DFT results

ligand-exchange pathway from SiHCl3 + SiH2I2 to SiCl3I + SiH3I in the gas phase by ωB97X-D3(BJ) => activation entropy at 298 K and 1 bar (from separated reactants, singlet path) -165.3 J/(mol K), zero-point contribution to the activation enthalpy (from separated reactants, singlet path) -0.5 kJ/mol
ligand-exchange pathway from SiCl4 + SiH(CH3)3 to SiHCl3 + SiCl(CH3)3 in the gas phase by ωB97X-D3(BJ) => activation entropy at 298 K and 1 bar (from separated reactants, singlet path) -155.1 J/(mol K), zero-point contribution to the activation enthalpy (from separated reactants, singlet path) 3.3 kJ/mol
the gas-phase oxidative addition Rh(acac)(CO) + CH3OH → RhH(CH3O)(acac)(CO), acac: acetylacetonate by ωB97X-D3(BJ) => activation entropy at 298 K and 1 bar (from separated reactants, singlet path) -173.7 J/(mol K), zero-point contribution to the activation enthalpy (from separated reactants, singlet path) -5.2 kJ/mol
the gas-phase protolysis TaF5 + CH3OH → Ta(CH3O)F4 + HF by ωB97X-D3(BJ) => activation entropy at 298 K and 1 bar (from separated reactants, singlet path) -155.0 J/(mol K), zero-point contribution to the activation enthalpy (from separated reactants, singlet path) -1.4 kJ/mol
oxidative addition reaction IrCl(CO)3 + NH3 → IrH(NH2)Cl(CO)3 in the gas phase by ωB97X-D3(BJ) => activation entropy at 298 K and 1 bar (from separated reactants, singlet path) -144.9 J/(mol K), zero-point contribution to the activation enthalpy (from separated reactants, singlet path) -3.9 kJ/mol
ligand-exchange pathway from SiCl4 + SiH2I2 to SiCl3I + SiH2ClI in the gas phase by ωB97X-D3(BJ) => activation entropy at 298 K and 1 bar (from separated reactants, singlet path) -166.9 J/(mol K), zero-point contribution to the activation enthalpy (from separated reactants, singlet path) 0.9 kJ/mol
gas-phase reaction of MoOF4 with SiH3N(CH3)2 to give MoO(N(CH3)2)F3 and SiH3F by ωB97X-D3(BJ) (ωB97X-V for some structures) => activation entropy at 298 K and 1 bar (from separated reactants, singlet path) -198.6 J/(mol K), zero-point contribution to the activation enthalpy (from separated reactants, singlet path) 8.4 kJ/mol
gas-phase reaction CH3CH2SH + SiCl(OSiH3)3 → HCl + Si(OSiH3)3(SCH2CH3), second reactant: a molecular model of a chloride; surface modeled: silica by ωB97X-D3(BJ) => activation entropy at 298 K and 1 bar (from separated reactants, singlet path) -230.3 J/(mol K), zero-point contribution to the activation enthalpy (from separated reactants, singlet path) 6.4 kJ/mol
the gas-phase abstraction MoBr4 + SiH3 → MoBr3 + SiH3Br by ωB97X-D3(BJ) => activation entropy at 298 K and 1 bar (from separated reactants, quartet path) -156.7 J/(mol K), zero-point contribution to the activation enthalpy (from separated reactants, quartet path) 12.6 kJ/mol
the gas-phase silylation Cu(dmap)2 + SiH4 → Cu(SiH3)(dmap) + Hdmap, Hdmap: 1-dimethylamino-2-propanol, dmap: 1-dimethylamino-2-propoxide by ωB97X-D3(BJ) => activation entropy at 298 K and 1 bar (from separated reactants, doublet path) -141.0 J/(mol K), zero-point contribution to the activation enthalpy (from separated reactants, doublet path) -1.6 kJ/mol
the gas-phase abstraction Ru(chd)(CO)3 + CH3 → Ru(cyclo[CH2CHCHCHCHCH])(CO)3 + CH4, chd: 1,3-cyclohexadiene by ωB97X-D3(BJ) => activation entropy at 298 K and 1 bar (from separated reactants, doublet path) -128.0 J/(mol K), zero-point contribution to the activation enthalpy (from separated reactants, doublet path) -3.9 kJ/mol
gas-phase reaction MoCl5 + cyclo[OSiH2OSiH2] → Mo(OSiH2OSiH2Cl)Cl4, second reactant: a molecular model of a siloxane ring of two Si; surface modeled: silica by ωB97X-D3(BJ) => activation entropy at 298 K and 1 bar (from separated reactants, doublet path) -177.1 J/(mol K), zero-point contribution to the activation enthalpy (from separated reactants, doublet path) 3.5 kJ/mol
gas-phase formation of SiCl3OCHO and H2 from SiHCl3 and HCOOH by protonolysis by ωB97X-D3(BJ) => activation entropy at 298 K and 1 bar (from separated reactants, singlet path) -160.2 J/(mol K), zero-point contribution to the activation enthalpy (from separated reactants, singlet path) -4.0 kJ/mol
oxidative addition reaction RhCl(CO) + H2O → RhH(OH)Cl(CO) in the gas phase by ωB97X-D3(BJ) => activation entropy at 298 K and 1 bar (from separated reactants, singlet path) -138.7 J/(mol K), zero-point contribution to the activation enthalpy (from separated reactants, singlet path) -0.9 kJ/mol
gas-phase reaction RuO4 + SiH(OSiH3)3 → RuH(O)3(OSi(OSiH3)3), second reactant: a molecular model of a hydride; surface modeled: silica by ωB97X-D3(BJ) => activation entropy at 298 K and 1 bar (from separated reactants, singlet path) -177.5 J/(mol K), zero-point contribution to the activation enthalpy (from separated reactants, singlet path) 5.1 kJ/mol
gas-phase addition reaction of MoO2Cl2 with H2 giving Mo(OH)2Cl2 by ωB97X-D3(BJ) => activation entropy at 298 K and 1 bar (from separated reactants, singlet path) -126.8 J/(mol K), zero-point contribution to the activation enthalpy (from separated reactants, singlet path) 8.2 kJ/mol